{"formula": "Pnma Cr3C(010) on P-3m1 Ba5Nb4O15(0001)", "xc": "r2SCAN+rVV10", "minimum atom–atom distance between film and substrate [Å]": 1.84, "interfacial dipole energy [eV]": 2.49}
{"formula": "TiN(001)/In0.5Ga0.5As(001) interface with Si substituted for Ga or In", "case": "1.44×10¹⁴ atoms/cm²", "xc": "DFT (r2SCAN)", "remark": "a nearly equal site gives another shift; an idealized interface; this method failed its lab check on Si and Ge", "bulk-to-interface segregation energy ΔE_seg (In0.5Ga0.5As bulk reference) [eV]": -0.46}
{"formula": "ScCo/GaN (0001) contact", "xc": "r2SCAN with HSE06 band edges", "remark": "this method failed its lab check", "n-SBH [eV]": 0.87, "p-SBH [eV]": 2.28}
{"formula": "TiSe (10-10) [P6_3/mmc]/Te (10-10) [P3_121] junction", "xc": "r2SCAN+rVV10", "remark": "this method failed a lab check: work of separation", "interface separation energy [J m⁻²]": 0.94}
{"formula": "Cmc21 Ge2ON2(100) on R-3m Ba3V2O8(0001)", "xc": "r2SCAN+rVV10", "interface separation energy [J m⁻²]": 0.47, "minimum atom–atom distance between film and substrate [Å]": 2.61, "interfacial dipole energy [eV]": 3.30}
{"formula": "InP (110) [F-43m] on top of ZnTe (110) [F-43m]", "xc": "r2SCAN+rVV10 with dielectric-dependent hybrid r2SCAN band edges", "remark": "this method missed its lab check", "ΔE_c (InP relative to ZnTe) [eV]": -1.07}
{"formula": "SnP3/Si (111) contact", "xc": "r2SCAN with HSE06 band edges", "remark": "this method failed its lab check", "n-SBH [eV]": 0.02, "p-SBH [eV]": 1.10}
{"formula": "crystalline W3Al gate electrode on a-HfSiO4", "xc": "DFT (r2SCAN)", "remark": "a learned potential made the glass", "Φ_m,vac (separated metal slab) [eV]": 4.818, "work of separation W_sep without relaxation [J m⁻²]": 1.722}
{"formula": "R-3 MgTiO3(01-12) on P63mc AlN(11-20)", "xc": "r2SCAN+rVV10", "interface separation energy [J m⁻²]": 3.22, "minimum atom–atom distance between film and substrate [Å]": 1.79, "interfacial dipole energy [eV]": -0.53}
{"formula": "Si3Ge (112) [P-4m2] [diamond structure (110)] on top of ZnGeAs2 (110) [I-42d]", "xc": "r2SCAN+rVV10 with HSE06 band edges", "remark": "not checked against measurements", "ΔE_v (Si3Ge relative to ZnGeAs2) [eV]": -0.10, "ΔE_c (Si3Ge relative to ZnGeAs2) [eV]": -0.29}
{"formula": "HfS2 (0001) [P-3m1] on top of Cu2CdSnTe4 (001) [I-42m]", "xc": "r2SCAN+rVV10 with HSE06 band edges", "ΔE_v (HfS2 relative to Cu2CdSnTe4) [eV]": -1.54, "ΔE_c (HfS2 relative to Cu2CdSnTe4) [eV]": -0.20}
{"formula": "a-Al0.8Si0.2O1.37N0.15/GaAs", "xc": "r2SCAN with hybrid band edges", "remark": "a learned potential made the glass; this method failed its lab check", "electron injection barrier [eV]": 2.447, "hole injection barrier [eV]": 3.341}
{"formula": "Ba0.5Ca0.5TiO3/SrSn0.5Ge0.5O3 on Ba0.5Ca0.5TiO3(001)", "xc": "a dielectric-dependent hybrid + spin-orbit coupling", "ΔE_v (Ba0.5Ca0.5TiO3 relative to SrSn0.5Ge0.5O3) [eV]": 0.609, "theoretical band gap E_g of Ba0.5Ca0.5TiO3 [eV]": 3.390, "theoretical band gap E_g of SrSn0.5Ge0.5O3 [eV]": 3.703}
{"formula": "Be dopant on the interfacial Ga site of the NiAl(001)/GaAs(001) contact", "case": "1.56×10¹⁴ atoms/cm²", "xc": "hybrid DFT (HSE06)", "remark": "a lone dopant may differ; an idealized interface; the same calculation in r2SCAN failed its lab check on Si and Ge", "energy at the Ga site in bulk GaAs relative to the main interface site [eV]": 0.54, "impurity energy on the Ga sublattice in the fourth atomic plane of GaAs, referenced to the principal interfacial site [eV]": 0.19, "dopant energy on the Ga lattice site in the second GaAs atomic layer from the interface, relative to the primary interface site [eV]": 0.00}
{"formula": "SiO2(amorphous)/HfO2(largely crystalline) with a layer of 75% Be–25% Ta mixed oxide", "xc": "r2SCAN with HSE06's opening", "remark": "a learned potential made the glass", "theoretical slab bandgap [eV]": 4.857}
{"formula": "Pnma Sr2Sn(100) on R-3m NaHF2(11-20)", "xc": "r2SCAN+rVV10 with HSE06 band edges", "ΔE_v (Sr2Sn relative to NaHF2) [eV]": 7.94, "ΔE_c (Sr2Sn relative to NaHF2) [eV]": -0.94}